rubidium fluorosilicate (Rb2SiF6) in P-3m1 was studied in GGA-PBEsol, where its volumetric mass density equals 3.82 g/cm³. As measured, Rb2SiF6 (Fm-3m) has a density of 3.332 g/cm³ (293 K).